Calculated properties

| compound | symmetry | case | functional | remark | result |
|---|---|---|---|---|---|
| coherent epitaxial Si0.5Ge0.5 film on Si(001) | - | Ge atom (bonded to 2 Si at 2.38 Å and 2 Ge at 2.42 to 2.44 Å; 4.4 Å from the defect's centre; 0.7 Å into the Si0.5Ge0.5 from the interface) at interstitial H (charge -1; 0.5 Å into the Si from the interface) in a stack | PBEsol ΔSCF on HSE06 geometries | atoms' shifts narrowly missed their lab check; one small model of the interface | change in the same atom's Ge 2p binding energy on introducing the defect -0.19 eV; Ge 2p core-level shift in the initial-state approximation, with respect to the same atom in the absence of the defect -0.18 eV; final-state component of the Ge 2p CLS vs. the same atom in the defect-free cell -0.01 eV |
| GeO2 on Ge(001) | - | Ge atom (bonded to 3 O at 1.86 to 1.92 Å; 0.0 Å from the defect's centre; 3.4 Å into the amorphous GeO2 from the interface) at a Ge dangling bond (backed by three O) (charge -1; 3.4 Å into the amorphous GeO2 from the interface) in a stack | HSE06 ΔSCF | atoms' shifts narrowly missed their lab check; one small model of the interface; includes this model's interface dipole | Ge 2p CLS vs. the average BE inside defect-free Ge -0.50 eV |
| hexagonal La2O3 | P-3m1 | Ge–O defect pair (Ge(La)–O(i)), charge -1, on the O site with 4 La at 2.37 to 2.45 Å, atom: Ge with 4 O at 1.74 to 1.80 Å, part of the defect | HSE06 ΔSCF on r2SCAN geometries | such values missed their lab check | Ge 2p core-level shift with respect to Ge_La in the +1 charge state -0.73 eV |
| diamond-cubic Ge | - | Ga-vacancy complex (GaGe–VGe), at the measured lattice, charge -3, atom: Ge with 1 Ga at 2.42 Å and 3 Ge at 2.44 to 2.47 Å, 2.4 Å from the defect | r2SCAN ΔSCF | such values missed their lab check; one k-point can split like atoms by about 0.3 eV | ΔEB(Ge 2p) relative to the perfect crystal -0.73 eV; initial-state term of ΔEB(Ge 2p) (defective minus perfect crystal) -0.69 eV; final-state contribution to the Ge 2p core-level shift relative to the perfect crystal -0.04 eV |
| monoclinic ZrO2 | P21/c | Ge on Zr's site next to Si on Zr's site, charge -2, atom: Ge with 3 O at 1.89 to 2.32 Å, part of the defect | r2SCAN ΔSCF | such values missed their lab check | Ge 2p core-level shift with respect to Ge_Zr in the 0 charge state -1.68 eV; initial-state component of the Ge 2p XPS chemical shift, referenced to germanium substituting for zirconium in the 0 charge state -1.78 eV; core-hole screening contribution to the Ge 2p binding-energy shift with respect to substitutional Ge_Zr with charge 0 0.10 eV |